Computed values

[DFT-PBEsol] TiMo5Al2 (P-4m2): D(E) averaged from about 0.2 eV below to about 0.2 eV above E_F = 0.548 states/eV per atom, G_H = 115.3 GPa, Hill-averaged Young's modulus = 294.2 GPa, elastic stiffness c11 = 424.9 GPa, elastic stiffness c12 = 118.8 GPa, elastic stiffness c13 = 120.5 GPa
[r2SCAN-L] Ru2TaTiSi4 (P4mm): D(E) averaged from about 0.2 eV below to about 0.2 eV above E_F = 0.678 states/eV per atom
[DFT (r2SCAN)] GeSi7C2 (Imm2): D(E) averaged from about 0.2 eV below to about 0.2 eV above E_F = 0.051 states/eV per atom
[DFT (r2SCAN)] Zn6CuPtBa2 (Fm-3m) (remark: doubtful): D(E) averaged from about 0.2 eV below to about 0.2 eV above E_F = 0.623 states/eV per atom
[DFT (LDA)] Au2ScYSi2 (P3m1): D(E) averaged from about 0.2 eV below to about 0.2 eV above E_F = 0.474 states/eV per atom
[SOGGA] GaMnGe (P4/nmm), (001) in-plane biaxial strain of +1%: D(E) averaged from about 0.2 eV below to about 0.2 eV above E_F = 0.685 states/eV per atom, near-E_F spin polarization = -54.09 %, largest local spin magnetic moment μ_spin = 1.762 μ_B; vs experiment: unstrained GaMnGe (Cu2Sb type, P4/nmm): ordered moment = 1.66 μB (for Mn, M(I) site)
[BEEF-vdW] CoFe4Mn3 (P2/m), at 20 GPa: D(E) averaged from about 0.2 eV below to about 0.2 eV above E_F = 1.407 states/eV per atom, near-E_F spin polarization = 26.76 %, largest local spin magnetic moment μ_spin = 2.064 μ_B
[DFT (LDA)] PdNi2Ti (P4/mmm): D(E) averaged from about 0.2 eV below to about 0.2 eV above E_F = 0.582 states/eV per atom, average Fermi velocity = 1.778 10⁵ m/s
[OFR2] Ni2PdRhGe2 (P4mm), +1.5% [100] uniaxial strain, lateral dimensions fixed: D(E) averaged from about 0.2 eV below to about 0.2 eV above E_F = 0.415 states/eV per atom
[GW (G0W0 from PBEsol)] ScPt2Al (Fm-3m): D(E) averaged from about 0.2 eV below to about 0.2 eV above E_F = 0.396 states/eV per atom, average Fermi velocity = 8.176 10⁵ m/s
[hybrid DFT (HSE06)] GaAgTi (P63/mmc): D(E) averaged from about 0.2 eV below to about 0.2 eV above E_F = 0.572 states/eV per atom
[optB88-vdW] CrSbBi (C2/m): D(E) averaged from about 0.2 eV below to about 0.2 eV above E_F = 0.658 states/eV per atom
[DFT-PBEsol] IrRhSrGe2 (I-4m2): D(E) averaged from about 0.2 eV below to about 0.2 eV above E_F = 0.284 states/eV per atom
[DFT-PBEsol] SrAuP (I-4m2): D(E) averaged from about 0.2 eV below to about 0.2 eV above E_F = 0.196 states/eV per atom, G_H = 34.75 GPa, Hill-averaged Young's modulus = 90.29 GPa, elastic stiffness c11 = 123.8 GPa, elastic stiffness c12 = 40.68 GPa, elastic stiffness c13 = 48.69 GPa
[SOGGA] Ga4CuIrBa2 (Amm2): D(E) averaged from about 0.2 eV below to about 0.2 eV above E_F = 0.551 states/eV per atom
[DFT-PBEsol] Zr2TiC2 (Immm), (001) in-plane biaxial strain of +2%: D(E) averaged from about 0.2 eV below to about 0.2 eV above E_F = 0.511 states/eV per atom, strain energy per atom = 14.44 meV atom⁻¹, average in-plane stress (σ_xx + σ_yy)/2 (tensile > 0) = 7.946 GPa
[SCAN+rVV10] AlSe (Fm-3m), on the lattice of InSe: D(E) averaged from about 0.2 eV below to about 0.2 eV above E_F = 0.534 states/eV per atom, average Fermi velocity = 7.462 10⁵ m/s
[LAK] BiRu2O6 (P-31m), (0001) in-plane biaxial strain of +2% (remark: doubtful: the average over energy may be far from the value at the Fermi level itself, and can even change the other way): D(E) averaged from about 0.2 eV below to about 0.2 eV above E_F = 0.758 states/eV per atom
[DFT-PBEsol] nickel carbide (Ni3C) (P6322): D(E) averaged from about 0.2 eV below to about 0.2 eV above E_F = 0.646 states/eV per atom, G_H = 84.20 GPa, Hill-averaged Young's modulus = 226.3 GPa, elastic stiffness c11 = 341.1 GPa, elastic stiffness c12 = 195.1 GPa, elastic stiffness c13 = 192.9 GPa
[DFT (LDA)] SnSbSe2 (P21/m), (001) in-plane biaxial strain of -1.5%: D(E) averaged from about 0.2 eV below to about 0.2 eV above E_F = 0.186 states/eV per atom
[DFT (r2SCAN)] RhCu3Nb4 (Pmmm): D(E) averaged from about 0.2 eV below to about 0.2 eV above E_F = 0.750 states/eV per atom
[DFT (r2SCAN)] Al2PtIrMg4 (P-6m2), at 4 GPa: D(E) averaged from about 0.2 eV below to about 0.2 eV above E_F = 0.422 states/eV per atom
[DFT-PBEsol] UPtSn (P-62m), +1.5% uniaxial strain along [1-100], other dimensions held: D(E) averaged from about 0.2 eV below to about 0.2 eV above E_F = 2.479 states/eV per atom, near-E_F spin polarization = 73.76 %, largest local spin magnetic moment μ_spin = 2.242 μ_B, strain energy per atom = 2.651 meV atom⁻¹, uniaxial stress (+ tensile, − compressive) = 2.386 GPa
[hybrid DFT (HSE06)] Cu6TiY2 (P6/mmm) (remark: doubtful): D(E) averaged from about 0.2 eV below to about 0.2 eV above E_F = 0.736 states/eV per atom
[LDA (VWN)] A15 Mo3Ge (Pm-3n) (remark: doubtful): D(E) averaged from about 0.2 eV below to about 0.2 eV above E_F = 0.439 states/eV per atom
[r2SCAN+SOC] Zn2Rh4HfSi (P4/mmm): D(E) averaged from about 0.2 eV below to about 0.2 eV above E_F = 0.205 states/eV per atom
[DFT-PBEsol] MnRuLaSi2 (I-4m2): D(E) averaged from about 0.2 eV below to about 0.2 eV above E_F = 0.493 states/eV per atom, near-E_F spin polarization = -4.33 %, G_H = 74.20 GPa, Hill-averaged Young's modulus = 187.8 GPa, elastic stiffness c11 = 225.6 GPa, elastic stiffness c12 = 100.6 GPa
[HSE12s] Cu5Ir (R32), (10-10) in-plane biaxial strain of -0.75%: D(E) averaged from about 0.2 eV below to about 0.2 eV above E_F = 0.277 states/eV per atom, strain energy per atom = 0.957 meV atom⁻¹, average in-plane stress (σ_xx + σ_yy)/2 (tensile > 0) = -1.672 GPa
[rVV10] ScTiBr6 (R-3): D(E) averaged from about 0.2 eV below to about 0.2 eV above E_F = 0.635 states/eV per atom, near-E_F spin polarization = 99.99 %, largest local spin magnetic moment μ_spin = 0.887 μ_B
[DFT (LDA)] Y2LaB6 (R-3m), (0001) in-plane biaxial strain of +1%: D(E) averaged from about 0.2 eV below to about 0.2 eV above E_F = 0.429 states/eV per atom
[DFT (r2SCAN)] Ga4InAlCu2La2 (Pmm2), +1.5% biaxial strain parallel to (100), zero out-of-plane strain: D(E) averaged from about 0.2 eV below to about 0.2 eV above E_F = 0.275 states/eV per atom, strain energy per atom = 5.442 meV atom⁻¹, average in-plane stress (σ_xx + σ_yy)/2 (tensile > 0) = 2.834 GPa
[MS2] CrV2WN4 (P-6m2): D(E) averaged from about 0.2 eV below to about 0.2 eV above E_F = 0.536 states/eV per atom